DFT results

crystal & space group & system & expt. & theory & surface energy per unit area [J m⁻²] \\
\hline
TaC & F-43m & (110) surface, 8.4 Å film & TaC (phase not stated): mean surface energy = 1.29 J/m² (1373 K) & LDA & 2.60 \\
rocksalt InTe & - & (001) facet, 12.6 Å film & - & rVV10 & 0.35 \\